Computed values

4H-SiC in P63mc, Mg on Si's site next to vanadium (V, which isn't a vacancy) on Si's site, 4H polytype, charge +1, spin 1, on the hexagonal site of Si and the quasi-cubic site of Si, about Cs symmetry, nucleus: Si with 4 C at 1.84 to 1.88 Å, 1.84 Å from the atom with the most spin, mean of 2 alike by PBEsol on HSE06 geometries => spin-up minus spin-down electron count in the atom's Voronoi cell 0.006 electrons
zinc-blende SiGe in F-43m, Co on Si's site, an ordered alloy, charge -1, spin 1, about Cs symmetry, nucleus: Si with 4 Ge at 2.41 to 2.42 Å, 3.85 Å from the atom with the most spin, mean of 2 alike by DD-PBE0 on HSE06 geometries => spin-up minus spin-down electron count in the atom's Voronoi cell -0.011 electrons
hexagonal La2O3, Al substitutional on La next to a vacancy on the O sublattice, charge -1, spin 1/2, on the O site with 4 La at a mean 2.39 Å, about Cs symmetry, nucleus: La with 7 O at 2.37 to 2.81 Å, 3.91 Å from the atom with the most spin by PBEsol on HSE06 geometries => spin-up minus spin-down electron count in the atom's Voronoi cell 0.045 electrons
monoclinic ZrO2 in P21/c, Nb on Zr's site next to interstitial O, charge 0, spin 1/2, about C1 symmetry, nucleus: Nb with 7 O at 1.92 to 2.39 Å, part of the defect, 3.72 Å from the atom with the most spin by HSE06 (remark: this charge is never the stable one) => spin-up minus spin-down electron count in the atom's Voronoi cell -0.001 electrons, N_d↑ − N_d↓ in the atom's PAW sphere -0.001 electrons
wurtzite AlN, Hg substitutional on Al, charge +1, spin 1, about Cs symmetry, nucleus: Hg with 4 N at 2.11 to 2.26 Å, part of the defect, 2.26 Å from the atom with the most spin by DD-PBE0 on HSE06 geometries => spin-up minus spin-down electron count in the atom's Voronoi cell 0.175 electrons
monoclinic HfO2 in P21/c, Al on Hf's site next to Lu on Hf's site, charge -1, spin 1/2, about C1 symmetry, nucleus: Hf with 7 O at 2.07 to 2.21 Å, 3.17 Å from the atom with the most spin by HSE06 (remark: this charge is never the stable one) => spin-up minus spin-down electron count in the atom's Voronoi cell -0.005 electrons, N_d↑ − N_d↓ in the atom's PAW sphere -0.004 electrons
MgO in Fm-3m, Hg on Mg's site, charge +2, spin 1, about Oh symmetry, nucleus: Mg with 6 O at 2.05 to 2.16 Å, 3.05 Å from the atom with the most spin, mean of 12 alike by HSE06 => spin-up minus spin-down electron count in the atom's Voronoi cell -0.004 electrons, local p-channel spin population (PAW-sphere projection) -0.001 electrons
diamond cubic Si in Fd-3m, Ag on Si's site, charge +1, spin 1, about Cs symmetry, nucleus: Ag with 4 Si at 2.47 to 2.54 Å, part of the defect, 2.49 Å from the atom with the most spin by r2SCAN on HSE06 geometries (remark: the ground state is unsure) => spin-up minus spin-down electron count in the atom's Voronoi cell 0.289 electrons
cubic Y2O3, Hf substitutional on Y next to a vacancy on the O sublattice, charge 0, spin 1/2, on the Y site with 6 O at a mean 2.28 Å, about C1 symmetry, nucleus: Y with 5 O at 2.24 to 2.35 Å, with the most spin by HSE06 => spin-up minus spin-down electron count in the atom's Voronoi cell 0.209 electrons, s-orbital spin population in the atom's PAW sphere 0.006 electrons, local p-channel spin population (PAW-sphere projection) 0.033 electrons, N_d↑ − N_d↓ in the atom's PAW sphere 0.091 electrons, atomic f spin population ρ_f (PAW sphere) 0.002 electrons
alpha-quartz SiO2, Ir substitutional on Si, charge -1, spin 1, about C2 symmetry, nucleus: Si with 4 O at 1.60 to 1.62 Å, 3.03 Å from the atom with the most spin, mean of 2 alike by HSE06 => spin-up minus spin-down electron count in the atom's Voronoi cell 0.002 electrons, s-orbital spin population in the atom's PAW sphere -0.001 electrons, N_d↑ − N_d↓ in the atom's PAW sphere 0.002 electrons
β-Ga2O3 in C2/m, No. 12, F substitutional on O next to a Li substitutional on Ga, charge +2, spin 3/2, on the Ga site with 4 O at a mean 1.84 Å and the O site with 4 Ga at a mean 2.01 Å, about Cs symmetry, nucleus: F with 1 Li at 1.79 Å and 1 Ga at 2.10 Å, part of the defect, 3.24 Å from the atom with the most spin by r2SCAN on HSE06 geometries (remark: the ground state is unsure) => spin-up minus spin-down electron count in the atom's Voronoi cell -0.001 electrons
diamond-cubic Ge in Fd-3m, No. 227, interstitial Cr atom, at the measured lattice, charge +1, spin 5/2, about Td symmetry, nucleus: Ge with 4 Ge at 2.43 to 2.44 Å, 5.01 Å from the atom with the most spin, mean of 4 alike by HSE06 => spin-up minus spin-down electron count in the atom's Voronoi cell 0.003 electrons, s-orbital spin population in the atom's PAW sphere 0.003 electrons, local p-channel spin population (PAW-sphere projection) -0.002 electrons, N_d↑ − N_d↓ in the atom's PAW sphere 0.001 electrons
wurtzite ZnO in P63mc, No. 186, Rh substitutional on Zn, charge +2, spin 1/2, about Cs symmetry, nucleus: Rh with 5 O at 1.89 to 2.05 Å, part of the defect and with the most spin by HSE06 => spin-up minus spin-down electron count in the atom's Voronoi cell 0.630 electrons, local p-channel spin population (PAW-sphere projection) 0.019 electrons, N_d↑ − N_d↓ in the atom's PAW sphere 0.592 electrons, atomic f spin population ρ_f (PAW sphere) 0.001 electrons
wurtzite GaN, Sc substitutional on Ga next to a Zn substitutional on Ga, charge 0, spin 1/2, about Cs symmetry, nucleus: Ga with 4 N at 1.94 to 1.95 Å, 4.43 Å from the atom with the most spin, mean of 2 alike by PBEsol on HSE06 geometries => spin-up minus spin-down electron count in the atom's Voronoi cell 0.000 electrons
HfZrO4 in Pc, C on O's site next to Sc on Hf's site, polar orthorhombic phase, Hf and Zr in alternate (001) planes, charge +2, spin 1/2, on the O site with 1 Hf and 2 Zr at a mean 2.11 Å, about C1 symmetry, nucleus: Zr with 7 O at 2.09 to 2.26 Å, 3.21 Å from the atom with the most spin by PBEsol on HSE06 geometries => spin-up minus spin-down electron count in the atom's Voronoi cell 0.011 electrons
rutile SnO2 in P42/mnm, No. 136, F substitutional on O next to a Ga substitutional on Sn, charge +1, spin 1/2, about Cs symmetry, nucleus: Sn with 6 O at 2.05 to 2.09 Å, 4.86 Å from the atom with the most spin, mean of 2 alike by PBEsol on HSE06 geometries => spin-up minus spin-down electron count in the atom's Voronoi cell -0.001 electrons
cubic GaAs, Zn substitutional on Ga next to a vacancy on the As sublattice, charge +1, spin 1/2, about Cs symmetry, nucleus: As with 4 Ga at 2.45 to 2.46 Å, 6.19 Å from the atom with the most spin by DD-PBE0 on HSE06 geometries (remark: this charge is never the stable one) => spin-up minus spin-down electron count in the atom's Voronoi cell 0.013 electrons
zinc-blende GaP in F-43m, No. 216, Si substitutional on Ga next to a vacancy on the Ga sublattice, charge +1, spin 3/2, about Cs symmetry, nucleus: Ga with 4 P at 2.34 to 2.39 Å, 5.98 Å from the atom with the most spin, mean of 2 alike by PBEsol on HSE06 geometries (remark: the ground state is unsure; not a gapped ground state in this method) => spin-up minus spin-down electron count in the atom's Voronoi cell 0.014 electrons
cubic diamond (C), Si–vacancy pair, charge 0, spin 1, about D3d symmetry, nucleus: C with 4 C at 1.54 to 1.56 Å, 1.54 Å from the atom with the most spin, mean of 6 alike by r2SCAN on HSE06 geometries => spin-up minus spin-down electron count in the atom's Voronoi cell 0.000 electrons